{"formula": "amorphous tin-germanium-tellurium-selenium (15 at.% Sn, 21 at.% Ge, 53 at.% Te and 11 at.% Se)", "xc": "r2SCAN+rVV10", "remark": "a learned potential made the glass", "gravimetric density [g/cc]": 5.552, "elastic modulus (E) [GPa]": 23.7, "mean number of nearest neighbours": 2.77, "mean bond length [Å]": 2.756, "formation energy E_f [eV/atom]": -0.0542}